DFT results

According to PET-OMAD-S (machine-learned potential), Mg3SiGe [#26] has a bulk modulus of 56 GPa.

At the PBEsol level, Ga2AlInP3Sb [#6] shows a bulk modulus of 70 GPa.

At the PBEsol level, Sn3Au2Ag2Pd5 [#44] shows a bulk modulus of 137 GPa.

At the BLYP level, RuGeSi [P4/nmm] shows a bulk modulus of 111 GPa.